At the r2SCAN+rVV10 level, F-containing a-Al2O3 after O → 2 F exchange at 1.8 O/nm² (rearranged structure) (1.11 nm² supercell) (remark: a rebuilt layer, which a real surface needn't reach; one patch of a glass that a learned potential made) shows a highest occupied level of the slab's upper half (relative to vacuum) of -9.06 eV and a lowest unoccupied level of the slab's upper half (relative to vacuum) of -3.46 eV.
At the CCSD(T)//PBE0-D3(BJ) level, the gas-phase reaction WOF4 + SiH4 → W(O)HF3 + SiH3F (remark: not checked against measurements) shows an activation enthalpy at 298 K (one step, from separated reactants) of 97.6 kJ/mol.
At the rev-vdW-DF2//r2SCAN+rVV10 level, the reaction Mo(C6H6)2 → C12H11Mo* + H* (by C-H scission) on Cu2O(100) with 5.6 bridging OH per nm² (a model of copper's native oxide) (1.43 nm² cell) (remark: r2SCAN+rVV10 missed its lab check on barriers; a lower path may exist) shows an activation barrier (from the adsorbed state) of 1.53 eV.
According to scalar-relativistic r2SCAN, the Sn + Lu system (two neutral atoms in free space) (lowest electronic state found, positive when Lu carries the partial positive charge) has a dipole moment (2.6 Å apart) of 2.54 D.